DFT results

Task: estimate the GGA-PBE result for zirconium germanate in P-4m2.
Answer: average electron effective mass 0.26 m0

Q: What does GGA-PBEsol give for SnGe5N8 in R-3m?
A: The average electron effective mass is 0.15 m0.

Q: What does GGA-PBEsol give for cubic calcium zirconate in Pm-3m?
A: The average electron effective mass is 0.50 m0.

Task: estimate the GGA-PBE result for monoclinic HfO2 in P21/c (-0.5% biaxial strain in the (010) plane).
Answer: average electron effective mass 1.24 m0

Task: estimate the GGA-PBE result for Hf2ZrGeO8 in R3m.
Answer: average electron effective mass 1.98 m0

Q: What does PBEsol+U give for CdZnW2O8 in P2 (-0.8% equibiaxial strain in (100))?
A: The average electron effective mass is 1.83 m0.

Task: estimate the PBE+D3(BJ) result for aluminum nitride (uniaxial strain ∥ [11-20]: -2.4%).
Answer: average electron effective mass 0.36 m0

Task: estimate the GGA-PBE result for a 2D form of ordered TiS0.5Se1.5 (fixed Sn2SSe3 cell).
Answer: average electron effective mass 1.10 m0

Task: estimate the GGA-PBE result for Bi3Se4Br in C2/m.
Answer: average electron effective mass 0.41 m0

Q: What does LAK give for Zn5S3SeTe in Imm2 (-1% equibiaxial strain in (001))?
A: The average electron effective mass is 0.18 m0.

Task: estimate the LDA result for GaAl2As3 in P3m1 (-1.6% uniaxial strain along [1-100]) (remark: doubtful).
Answer: average electron effective mass 0.08 m0

Task: estimate the rSCAN result for In5ScN6 in R3 (on the lattice of In5AlN6).
Answer: average electron effective mass 0.15 m0